Simulation summary

Q: What does r2SCAN on HSE06 geometries give for the V_Si–Se_Si complex in diamond cubic Si (charge -1, spin 1/2, about Cs symmetry, nucleus: Si with 4 Si at 2.36 Å, 4.08 Å from the atom with the most spin, mean of 2 alike) (remark: sensitive to the k-mesh; the isotropic part lacks core polarization)?
A: The A_iso(²⁹Si) is -18.5 MHz and the anisotropic ²⁹Si hyperfine constant b (A∥ = a + 2b) is -2.11 MHz.